Formula & System & Functional & Remark & Activation energy of diffusion for the defect in the +1 charge state, 100–400 °C [eV] & log10 of the frequency factor D0 for diffusion in cm²/s, charge +1, 100–400 °C \\
\hline
interstitial H in amorphous Sn-Zn-O with an Sn/Zn atomic ratio of 1/1 & independent structural model 3 with 155 atoms & r²SCAN + transition-state theory & a learned potential made the glass; the activation energy is too high, to judge by measurements on In-Ga-Zn oxides & 0.98 & -2.4 \\